First-principles data

At the r2SCAN-L level, MgCdZnS3 (Imm2) shows a calculated Eg of 2.3 eV.
At the DFT-r2SCAN level, LaSeO3H (#11) shows a formation energy of -1.6 eV/atom.
According to DFT-PBEsol, SiGe9 (#8) (remark: doubtful: the gap is so narrow that the bands may be inverted) has a hole eff. mass (directional harmonic avg.) of 0.036 m₀.
At the DFT-r2SCAN level, AlCd3ScO6 (#160) (at 8 GPa) shows an average volume per atom of 13 Å^3/atom.
At the DFT-PBEsol level, HfSnSi2O8 (#12) shows a bulk modulus B0 of 249 GPa.
At the DFT-HSE06 level, BaZnCu (P-6m2) shows a calculated Eg of 0.0 eV.
According to HSE12s, AlCrCl6 (#148) (remark: without LO-TO splitting) has a highest phonon wavenumber at q = 0 (without LO–TO splitting) of 347 cm^-1.
At the PBEsol+SOC level, Co5Mn (#189) (remark: doubtful) shows a net magnetization of 0.5 Bohr magnetons per atom.
At the DFT-r2SCAN level, SnGaAgS4 (#82) shows an average electron effective mass of 0.25 m₀.
According to MACE-MPA-0+D3(BJ) (machine-learned potential), AlIn3P2AsSb (P1) (-1% uniaxial strain along [010]) has a strain energy per atom of 0.360 meV/atom and a σ (uniaxial, tension positive) of -0.427 GPa.
According to DFT-r2SCAN, Al2InN3 (#164) has an a of 3.001 Å, a c lattice constant of 7.454 Å, a calculated density of 6.020 g/cm3, an average distance from each atom to its closest neighbor of 2.096 Å, a shortest center-to-vertex distance in the N coordination polyhedron of 2.055 Å and a distance from nitrogen to the furthest atom in its first coordination sphere of 2.268 Å.
According to DFT-HSE06, RuFrF6 (#148) (remark: doubtful: two programs disagree under PBEsol) has a maximum spin magnetic moment on a single atom of 1.899 μ_B.
Measurements on As2S5 (amorphous) find a formation enthalpy of -146 kJ/mol (298.15 K). According to DFT-r2SCAN, As2S5 (Fdd2) has a formation energy of -0.1 eV/atom.
According to DFT (LDA), Ta2W5Nb (#139) (on the lattice of NbW5Mo2) has a mean density of states in a window of roughly ±0.2 eV centred on EF of 0.439 states/eV per atom.
At the DFT-HSE06 level, La2Si2Te (#166) shows a mean density of states in a window of roughly ±0.2 eV centred on EF of 0.271 states/eV per atom, a Voigt–Reuss–Hill shear modulus of 25.41 GPa, a VRH-averaged elastic modulus E of 67.77 GPa, an elastic constant C11 of 90.67 GPa, an elastic constant C12 of 58.57 GPa and an elastic constant C13 of 45.70 GPa.
According to DFT-HSE06, MnSiO3 (R-3) has a net magnetization of 0.0 Bohr magnetons per atom.